Computed values

## SiH$_{2}$Cl$_{2}$/W$_{2}$N(001) (clean surface, tetragonal β-Mo$_{2}$N-type phase), 0.68 intact molecules per nm²
vdW-DF2 results
remark: the surface is metastable, as it has a lower form; at best metastable, as a reacted form is lower in r2SCAN+rVV10
closest bonding distance of adsorbate Cl to surface W: 2.78 angstrom